transition-state theory on r²SCAN+rVV10 gives the reaction [C6H4N3]* + Ru(tmm)(CO)3 → [C6H4N3]Ru(tmm)(CO)2* + CO (Ru(tmm)(CO)3 = tricarbonyl(trimethylenemethane)ruthenium) at a full inhibitor layer of benzotriazole (bound by benzotriazole + OH* → C6H4N3* + H2O; 2.1 per nm²) on amorphous SiO2 with 4.1 OH/nm² (1.45 nm² cell, gas at 10 Pa) (remark: not checked against measurements; from a constrained structure, not a true saddle; one patch of a glass that a learned potential made; the slab has a lower form; the true top may be higher; with estimated vibrations) an Arrhenius activation energy for reaction from the adsorbed state (250 °C) of 1.06 eV, a log10 of the prefactor of the reaction from the adsorbed state in s⁻¹ at 250 °C of 11.9, a decadic logarithm of the rate coefficient in s⁻¹ for reaction out of the adsorbed state at 250 °C of 1.7 and a log10 γ (γ = reaction probability per collision) at 250 °C of -9.4.

transition-state theory on optB88-vdW//r²SCAN+rVV10 gives the reaction MoCl5 → MoCl4* + Cl* on pristine Cu(111) (0.88 nm² cell, gas at 10 Pa) (remark: r2SCAN+rVV10 missed its lab check on sticking probabilities) an Arrhenius activation energy for reaction from the adsorbed state (250 °C) of 0.24 eV, a decadic logarithm of the rate coefficient in s⁻¹ for reaction out of the adsorbed state at 250 °C of 10.4, a log kb (base 10, backward reaction, s⁻¹) at 250 °C of 8.7 and a log₁₀ of the forward reaction rate per surface site (s⁻¹) at 250 °C, back reaction ignored of 4.1.

transition-state theory on rev-vdW-DF2//r²SCAN+rVV10 gives the reaction Hf(NMe2)4 → C8H23HfN4* + H* (by C-H scission; Hf(NMe2)4 = tetrakis(dimethylamido)hafnium) at a full inhibitor layer of 3-hexyne (bound by hexyne → C6H9* + ½ H2; 3.2 per nm²), less one molecule per cell, on pristine Ru(0001) (1.57 nm² cell, gas at 10 Pa) (remark: not checked against measurements; with estimated vibrations) an Arrhenius activation energy for reaction from the adsorbed state (250 °C) of 0.83 eV, a decadic logarithm of the rate coefficient in s⁻¹ for reaction out of the adsorbed state at 250 °C of 0.6, a log kb (base 10, backward reaction, s⁻¹) at 250 °C of 8.5 and a log10 γ (γ = reaction probability per collision) at 250 °C of -14.1.

transition-state theory on r²SCAN+rVV10 predicts that the reaction [C4H9S]* + HfCp(NMe2)3 → NMe2* + [C4H9S]Hf(C5H5)(NMe2)2 (HfCp(NMe2)3 = (cyclopentadienyl)tris(dimethylamido)hafnium) at a full inhibitor layer of butanethiol (bound by BuSH + OH* → C4H9S* + H2O; 3.3 per nm²) on amorphous HfO2 with 6.7 OH/nm² (1.19 nm² cell, gas at 10 Pa) (remark: not checked against measurements; from a constrained structure, not a true saddle; one patch of a glass that a learned potential made; with estimated vibrations) has an Arrhenius activation energy for reaction from the adsorbed state (250 °C) of 1.38 eV, a log10 of the prefactor of the reaction from the adsorbed state in s⁻¹ at 250 °C of 11.7, a decadic logarithm of the rate coefficient in s⁻¹ for reaction out of the adsorbed state at 250 °C of -1.6, a log kb (base 10, backward reaction, s⁻¹) at 250 °C of 3.9 and a log10 γ (γ = reaction probability per collision) at 250 °C of -13.6.

transition-state theory on rev-vdW-DF2//r²SCAN+rVV10 gives the reaction O-H* + MoCl5 → O-MoCl4* + HCl at a full inhibitor layer of benzotriazole (bound by benzotriazole + OH* → C6H4N3* + H2O; 3.6 per nm²), less one molecule per cell, on amorphous Al2O3 with 7.2 OH per nm² (1.11 nm² cell, gas at 10 Pa) (remark: not checked against measurements; from a constrained structure, not a true saddle; one patch of a glass that a learned potential made; the slab has a lower form; the true top may be higher; with estimated vibrations) an Arrhenius activation energy for reaction from the adsorbed state (400 °C) of 1.15 eV, a decadic logarithm of the rate coefficient in s⁻¹ for reaction out of the adsorbed state at 400 °C of 4.0 and a log10 γ (γ = reaction probability per collision) at 400 °C of -5.2.

transition-state theory on rev-vdW-DF2//r²SCAN+rVV10 predicts that the reaction N-H* + Ru(EtCp)(NC4H4) → N-Ru(EtCp)* + pyrrole (Ru(EtCp)(NC4H4) = (ethylcyclopentadienyl)(pyrrolyl)ruthenium) at a full inhibitor layer of acetic acid (bound by AcOH + NH2* → C2H3O2* + NH3; 4.3 per nm²) on amorphous Si3N4 with 4.3 NH2 and 4.3 NH per nm² (1.16 nm² cell, gas at 10 Pa) (remark: not checked against measurements; its edge-sharing tetrahedra may be unusually reactive; one patch of a glass that a learned potential made; the slab has a lower form; with estimated vibrations) has an Arrhenius activation energy for reaction from the adsorbed state (250 °C) of 2.19 eV, a decadic logarithm of the rate coefficient in s⁻¹ for reaction out of the adsorbed state at 250 °C of -8.9, a log kb (base 10, backward reaction, s⁻¹) at 250 °C of 7.5, an EA (Arrhenius) for volatile product desorption at 250 °C of 0.89 eV, a log10 of the rate coefficient for desorption of the gaseous product in s⁻¹ at 250 °C of 10.1 and a log10 γ (γ = reaction probability per collision) at 250 °C of -20.7.

transition-state theory on rev-vdW-DF2//r²SCAN+rVV10 gives the reaction Hf(NMe2)4 → C8H23HfN4* + H* (by C-H scission; Hf(NMe2)4 = tetrakis(dimethylamido)hafnium) at a full inhibitor layer of bis(dimethylamino)dimethylsilane (bound by SiMe2(NMe2)2 → SiC6H17N2* + ½ H2; 2.0 per nm²) on pristine Mo(110) (1.54 nm² cell, gas at 10 Pa) (remark: not checked against measurements; an unconfirmed saddle; the inhibitors move aside, over an unknown barrier; with estimated vibrations) an Arrhenius activation energy for reaction from the adsorbed state (250 °C) of 1.51 eV, a decadic logarithm of the rate coefficient in s⁻¹ for reaction out of the adsorbed state at 250 °C of -5.4 and a log10 γ (γ = reaction probability per collision) at 250 °C of -20.2.

transition-state theory on rev-vdW-DF2//r²SCAN+rVV10 predicts that the reaction Ru(dmbd)(CO)3 → C9H9O3Ru* + H* (by C-H scission; Ru(dmbd)(CO)3 = tricarbonyl(2,3-dimethylbutadiene)ruthenium) on pristine Pt(111) (1.07 nm² cell, gas at 10 Pa) (remark: this method missed its lab check on sticking probabilities; its electronic state is in doubt; the adsorbed molecule has a nearly broken bond; with estimated vibrations) has an Arrhenius activation energy for reaction from the adsorbed state (250 °C) of 0.51 eV and a decadic logarithm of the rate coefficient in s⁻¹ for reaction out of the adsorbed state at 250 °C of 8.0.

transition-state theory on optB88-vdW//r²SCAN+rVV10 predicts that the reaction O-H* + MoCl5 → O-MoCl4* + HCl at a full inhibitor layer of bis(dimethylamino)dimethylsilane (bound by SiMe2(NMe2)2 + H* → SiC4H12N* + C2H7N; 2.0 per nm²), less one molecule per cell, on amorphous TiO2 with 4.1 OH/nm² (1.46 nm² cell, gas at 10 Pa) (remark: not checked against measurements; one patch of a glass that a learned potential made; with estimated vibrations) has an Arrhenius activation energy for reaction from the adsorbed state (400 °C) of 0.97 eV, a decadic logarithm of the rate coefficient in s⁻¹ for reaction out of the adsorbed state at 400 °C of 5.9, a log kb (base 10, backward reaction, s⁻¹) at 400 °C of 7.7 and a log10 γ (γ = reaction probability per collision) at 400 °C of -0.4.

transition-state theory on rev-vdW-DF2//r²SCAN+rVV10 predicts that the reaction Ru(tmm)(CO)3 → Ru(tmm)(CO)2* + CO* (Ru(tmm)(CO)3 = tricarbonyl(trimethylenemethane)ruthenium) at a full inhibitor layer of butanal (bound by butanal → C4H7O* + ½ H2; 4.0 per nm²), less one molecule per cell, on pristine W(110) (1.48 nm² cell, gas at 10 Pa) (remark: not checked against measurements; from a constrained structure, not a true saddle; the inhibitors move aside, over an unknown barrier; the rate leaves out the wait in a deeper state, so may be far too fast; the top may be a constrained point on the way into the layer; with estimated vibrations) has an Arrhenius activation energy for reaction from the adsorbed state (250 °C) of 1.33 eV, a decadic logarithm of the rate coefficient in s⁻¹ for reaction out of the adsorbed state at 250 °C of 0.7, a log kb (base 10, backward reaction, s⁻¹) at 250 °C of -13.6 and a log10 γ (γ = reaction probability per collision) at 250 °C of -11.2.

transition-state theory on rev-vdW-DF2//r²SCAN+rVV10 predicts that the reaction C6H6 → C6H5* + H* (by C-H scission, on the surface's metal atoms) on pristine (100) surface of TiN (1.16 nm² cell, gas at 10 Pa) (remark: this method missed its lab check on sticking probabilities; its electronic state is in doubt) has an Arrhenius activation energy for reaction from the adsorbed state (250 °C) of 1.74 eV, a decadic logarithm of the rate coefficient in s⁻¹ for reaction out of the adsorbed state at 250 °C of -3.7, a log kb (base 10, backward reaction, s⁻¹) at 250 °C of 7.3 and a log10 γ (γ = reaction probability per collision) at 250 °C of -13.8.

transition-state theory on ωB97M-V//r²SCAN+rVV10 gives the reaction pyridine → C5H5N(H)* (in which the surface's O-H bond parts, with what it took from the surface in brackets) on amorphous Ta2O5 with 4.7 OH/nm² (1.27 nm² cell, gas at 10 Pa) (remark: r2SCAN+rVV10 missed its lab check on sticking probabilities; from a constrained structure, not a true saddle; one patch of a glass that a learned potential made; the slab has a lower form; with estimated vibrations) an Arrhenius activation energy for reaction from the adsorbed state (250 °C) of 0.43 eV, a decadic logarithm of the rate coefficient in s⁻¹ for reaction out of the adsorbed state at 250 °C of 8.2 and a log₁₀ of the forward reaction rate per surface site (s⁻¹) at 250 °C, back reaction ignored of 4.4.